The recoil ejection of HfCl from the surface of aminated monoclinic HfO2(001), with 3.8 bridging NH2 and 3.8 bridging OH per nm², then modified (NH2 replaced by Cl: 0.9 per nm²) (surface-normal impulse toward the vacuum on all of HfCl, linked to the slab by 5 Hf–O bonds, its Hf located 2.54 Å below the uppermost atom, 1.06 nm² cell at 0 K) was studied in HSE06 on r2SCAN geometries (remark: not checked against measurements), where its energy cost of removing a neutral HfCl group with both fragment and surface held rigid equals 20.08 eV.